Simulation summary

The reaction GeH4(g) → GeH3* + H* (dissociative adsorption) at two bonded surface atoms (bare Ge and bare Ge) on Ge(110) surface with its remaining dangling bonds terminated by H (1.36 nm² slab cell) was studied in HSE06-D3(BJ)//r2SCAN+rVV10 (remark: r2SCAN+rVV10 missed its lab check on barriers), where its activation barrier from the adsorbed state equals 0.84 eV, its ETS − E(separated reactants) equals 0.40 eV, its energy barrier of the reverse step equals 2.29 eV and its effective energy barrier (largest climb from any state to any later state on the path) equals 0.84 eV.
The etch step (*Si)SiCl3 + Cl2(g) → *SiCl + SiCl4(g) (Cl2 breaking the last Si-Si back bond) on Si(111), with one H on each top Si atom (1.15 nm² cell) was studied in rev-vdW-DF2//r2SCAN+rVV10 (remark: r2SCAN+rVV10 missed its lab check on barriers; a lower path may exist), where its intrinsic activation energy (relative to the adsorbed reactant) equals 1.02 eV, its ETS − E_separated reactants equals 0.74 eV, its reverse barrier from the adsorbed products equals 3.90 eV and its overall barrier including desorption (largest rise from any state to a later one) equals 1.02 eV.
Within rev-vdW-DF2//r2SCAN+rVV10, the reaction SbH3(g) → SbH2* + H* (dissociative adsorption) at the two atoms of one dimer (bare Ge and bare Ge) on otherwise H-passivated Si(001)-2×1 surface (2.36 nm² slab cell) (remark: r2SCAN+rVV10 missed its lab check on barriers) is found to have an activation barrier from the adsorbed state of 0.46 eV, an ETS − E(separated reactants) of -0.20 eV and an energy barrier of the reverse step of 1.72 eV.
The reaction N-H* + ZrCp(NMe2)3 → N-Zr(C5H5)(NMe2)2* + HNMe2 (first ligand exchange) on AlN (101̄0) surface, NH₂:Al = 1:1 and H:N = 1:1 in the top layer, NH₂ on Al and H on N (0.93 nm² slab cell) was studied in HSE06-D3(BJ)//r2SCAN+rVV10 (remark: r2SCAN+rVV10 missed its lab check on barriers), where its activation barrier from the adsorbed state equals 0.96 eV, its ETS − E(separated reactants) equals -0.02 eV and its reverse barrier from the adsorbed products equals 0.26 eV.
Within rev-vdW-DF2//r2SCAN+rVV10, the reaction O-H* + O-Sn(NMe2)3* → (O)2Sn(NMe2)2* + HNMe2 (later ligand exchange; following O-H* + Sn(NMe2)4 → O-Sn(NMe2)3* + HNMe2; the grafted Sn is bonded to one O of the surface) on amorphous SiO2 with 4.1 OH per nm² (1.45 nm² cell) (remark: r2SCAN+rVV10 missed its lab check on barriers; one patch of a glass that a learned potential made) is found to have an activation barrier of 0.35 eV, a reverse barrier from the adsorbed products of 0.72 eV and an overall energy barrier including desorption (largest rise from any state to a later one) of 0.78 eV.
Within rev-vdW-DF2//r2SCAN+rVV10, the reaction RuO4 → RuO4* (between the inhibitors) at a full inhibitor layer of butanal (bound by butanal → C4H7O* + ½ H2; 3.8 per nm²) on bare Ru(0001) (1.57 nm² cell) (remark: not checked against measurements; the adsorbed precursor is ionized, so this holds only at about one per cell; the inhibitors move aside, over an unknown barrier; the top may be a constrained point on the way into the layer) is found to have an Ea from the adsorbed state of 0.66 eV.
The reaction SiMe3(NMe2) → SiMe3* + NMe2* (SiMe3(NMe2) = (dimethylamino)trimethylsilane) on a-TiO₂ with a surface OH coverage of 4.1 per nm² (lateral cell area: 1.46 nm²) was studied in optB88-vdW//r2SCAN+rVV10 (remark: r2SCAN+rVV10 missed its lab check on barriers; one patch of a glass that a learned potential made), where its Ea from the adsorbed state equals 0.94 eV and its energy of the transition state with respect to the separated reactants equals -0.33 eV.
The reaction BH3(g) → BH2* + H* (dissociative adsorption; BH2 goes to the Ge atom and H to the Si atom) at the two atoms of one dimer (bare Si and bare Ge) on clean Si0.75Ge0.25(001)-2×1, strained to the lattice of Si (−1.0%) (2.36 nm² cell) was studied in HSE06-D3(BJ)//r2SCAN+rVV10 (remark: r2SCAN+rVV10 missed its lab check on barriers; one random arrangement of the alloy), where its activation barrier from the adsorbed state equals 0.14 eV and its ETS − E(separated reactants) equals -1.66 eV.
The etch step (*NH)2(*O)Si(OH) + HCl(g) → (*NH)(*O)SiCl(OH) + *NH2 (HCl breaking the Si-N back bond) on non-crystalline Si₂N₂O with functional groups at areal densities of 1.7 nm⁻² (NH₂), 3.4 nm⁻² (OH) and 3.4 nm⁻² (NH) (Si site with initial bond lengths Si-O 1.62, 1.66 Å and Si-N 1.70, 1.73 Å, breaking the 1.73 Å bond, 1.18 nm² cell) was studied in HSE06-D3(BJ)//r2SCAN+rVV10 (remark: r2SCAN+rVV10 missed its lab check on barriers; a higher saddle may lie on the way; a proton is already shared or passed in the adsorbed state; its edge-sharing tetrahedra may be unusually reactive; one patch of a glass that a learned potential made; one site of one small amorphous model; the saddle covers only a later part of the step; the surface is metastable, as it has a lower form), where its energy barrier from the adsorbed reactants to the transition state equals 0.89 eV.
Within HSE06-D3(BJ)//r2SCAN+rVV10, the reaction Si (adatom) + Sb (top layer) → Si (top layer) + Sb (adatom) (an adatom's exchange into the top layer) on clean Si(001)-2×1, with its top layer of Sb (2.36 nm² cell) (remark: not checked against measurements) is found to have an activation barrier of 0.91 eV and an energy barrier of the reverse step of 1.10 eV.
Within r2SCAN+rVV10, the etch step HBr(g) → Br (on 3 Co) + H (on 3 Co) (HBr breaking its H-Br bond) on clean Co(0001) (lateral cell area of 0.84 nm²) (remark: not checked against measurements; no saddle was found) is found to have an activation barrier relative to the initial state of 0.00 eV.
Within rev-vdW-DF2//r2SCAN+rVV10, the reaction O-H* + SnMe4 → O-SnMe3* + CH4 (first ligand exchange) on β-Ga₂O₃(010), hydroxylated, terminal OH 5.8 nm⁻², bridging OH 5.8 nm⁻² (1.37 nm² slab cell) (remark: r2SCAN+rVV10 missed its lab check on barriers) is found to have an activation barrier from the adsorbed state of 1.36 eV, an ETS − E(separated reactants) of 0.87 eV, a reverse barrier from the adsorbed products of 2.00 eV and an overall energy barrier including desorption (largest rise from any state to a later one) of 1.36 eV.
The reaction C5H5* + H* → CpH (ligand's removal by adsorbed hydrogen; following CpH → C5H5* + H*) on clean Mo(110) (1.12 nm² slab cell) was studied in r2SCAN+rVV10 (remark: not checked against measurements), where its activation barrier equals 1.00 eV, its reverse barrier from the adsorbed products equals 0.20 eV and its overall energy barrier including desorption (largest rise from any state to a later one) equals 3.57 eV.
The etch step (*N)2(*NH)Si(NH2) + H2O(g) → (*N)(*NH)Si(NH2)(OH) + *NH (H2O breaking the Si-N back bond (to *N)) on β-Si3N4(0001) with 6.0 NH2 and 6.0 NH per nm² (1.50 nm² cell) was studied in RPBE//r2SCAN+rVV10 (remark: r2SCAN+rVV10 missed its lab check on barriers; the saddle may be that of another motion), where its intrinsic activation energy (relative to the adsorbed reactant) equals 2.44 eV, its ETS − E_separated reactants equals 2.25 eV and its Eb,rev equals 0.43 eV.
The reaction B(C2H5)3(g) + H* → B(C2H5)2* + C2H6(g) (exchange with a surface group; the molecule's C atom bonds to the surface group's H atom, and the rest of the molecule stays on the surface) at a surface N adatom on H-covered GaN(0001)-(2×2) surface with N adatoms (1.05 nm² slab cell) was studied in rev-vdW-DF2//r2SCAN+rVV10 (remark: not checked against measurements; a higher saddle may lie on the way), where its barrier height with respect to an intermediate equals 1.43 eV, its ETS − E(separated reactants) equals -0.42 eV and its reverse activation barrier with an intermediate as starting state equals 1.69 eV.
Within rev-vdW-DF2//r2SCAN+rVV10, the reaction HfCp2Me2 → C12H15Hf* + H* (by C-H scission; HfCp2Me2 = bis(cyclopentadienyl)dimethylhafnium) on clean Cu(111) (lateral cell area: 0.88 nm²) (remark: r2SCAN+rVV10 missed its lab check on barriers) is found to have an Ea from the adsorbed state of 1.30 eV and an energy of the transition state with respect to the separated reactants of 0.61 eV.